DFT results

DyOCl (dysprosium oxychloride) in No. 129, temperature: 300 / r²SCAN+rVV10 / vdW-corrected r2SCAN phonon thermal conductivity κph in the direction of best heat conduction at room temperature: 8.7 W/m·K / isotopically pure average lattice thermal conductivity at room temperature (r2SCAN, BTE): 6.45 W/m·K / four-phonon scattering fraction for heat-carrying modes at room temperature from the Boltzmann transport equation with r2SCAN: 9 % / mean free path above which phonons carry half of the heat at room temperature (Boltzmann transport, r²SCAN): 12.0 nm
PdPt2S6 in No. 164, temperature: 300 / r²SCAN+rVV10 / vdW-corrected r2SCAN phonon thermal conductivity κph in the direction of best heat conduction at room temperature: 106.8 W/m·K / r2SCAN BTE phonon thermal conductivity κph in the direction of poorest heat conduction at room temperature: 1.41 W/m·K / κL,max/κL,min (r2SCAN+vdW, 300 K): 75.9 / isotopically pure average lattice thermal conductivity at room temperature (r2SCAN, BTE): 76.91 W/m·K / average frequency-normalised phonon broadening at room temperature from r2SCAN including dispersion interactions: 0.3 % / relative coherence contribution to the lattice thermal conductivity at room temperature (BTE, r2SCAN): 0.0 %
LuOBr (lutetium oxybromide) in No. 129, temperature: 300 / r²SCAN+rVV10 / vdW-corrected r2SCAN phonon thermal conductivity κph in the direction of best heat conduction at room temperature: 7.7 W/m·K / isotopically pure average lattice thermal conductivity at room temperature (r2SCAN, BTE): 5.45 W/m·K / four-phonon scattering fraction for heat-carrying modes at room temperature from the Boltzmann transport equation with r2SCAN: 14 % / mean free path above which phonons carry half of the heat at room temperature (Boltzmann transport, r²SCAN): 8.6 nm
TaNbS2Cl2 in No. 156, temperature: 300 / r²SCAN+rVV10 / vdW-corrected r2SCAN phonon thermal conductivity κph in the direction of best heat conduction at room temperature: 68.6 W/m·K / κL,max/κL,min (r2SCAN+vdW, 300 K): 38.6 / isotopically pure average lattice thermal conductivity at room temperature (r2SCAN, BTE): 47.56 W/m·K / average frequency-normalised phonon broadening at room temperature from r2SCAN including dispersion interactions: 0.3 % / four-phonon scattering fraction for heat-carrying modes at room temperature from the Boltzmann transport equation with r2SCAN: 3 % / mean free path above which phonons carry half of the heat at room temperature (Boltzmann transport, r²SCAN): 127.8 nm
ErOI in No. 129, temperature: 300 / r²SCAN+rVV10 / vdW-corrected r2SCAN phonon thermal conductivity κph in the direction of best heat conduction at room temperature: 9.1 W/m·K / isotopically pure average lattice thermal conductivity at room temperature (r2SCAN, BTE): 6.29 W/m·K / four-phonon scattering fraction for heat-carrying modes at room temperature from the Boltzmann transport equation with r2SCAN: 11 % / mean free path above which phonons carry half of the heat at room temperature (Boltzmann transport, r²SCAN): 15.4 nm
NbS2Cl2 in C2/m, temperature: 300 / r²SCAN+rVV10 / vdW-corrected r2SCAN phonon thermal conductivity κph in the direction of best heat conduction at room temperature: 11.8 W/m·K / isotopically pure average lattice thermal conductivity at room temperature (r2SCAN, BTE): 6.87 W/m·K / four-phonon scattering fraction for heat-carrying modes at room temperature from the Boltzmann transport equation with r2SCAN: 6 % / mean free path above which phonons carry half of the heat at room temperature (Boltzmann transport, r²SCAN): 51.2 nm
V2O5 in C2/m, temperature: 300 / r²SCAN+rVV10 / vdW-corrected r2SCAN phonon thermal conductivity κph in the direction of best heat conduction at room temperature: 7.1 W/m·K / r2SCAN BTE phonon thermal conductivity κph in the direction of poorest heat conduction at room temperature: 0.89 W/m·K / κL,max/κL,min (r2SCAN+vdW, 300 K): 8.0 / isotopically pure average lattice thermal conductivity at room temperature (r2SCAN, BTE): 4.35 W/m·K / average frequency-normalised phonon broadening at room temperature from r2SCAN including dispersion interactions: 2.8 % / relative coherence contribution to the lattice thermal conductivity at room temperature (BTE, r2SCAN): 10 %
beta-zirconium nitride chloride, temperature: 300 / r²SCAN+rVV10 / vdW-corrected r2SCAN phonon thermal conductivity κph in the direction of best heat conduction at room temperature: 20.1 W/m·K / r2SCAN BTE phonon thermal conductivity κph in the direction of poorest heat conduction at room temperature: 1.85 W/m·K / κL,max/κL,min (r2SCAN+vdW, 300 K): 10.8 / isotopically pure average lattice thermal conductivity at room temperature (r2SCAN, BTE): 14.84 W/m·K / average frequency-normalised phonon broadening at room temperature from r2SCAN including dispersion interactions: 0.9 % / relative coherence contribution to the lattice thermal conductivity at room temperature (BTE, r2SCAN): 1 %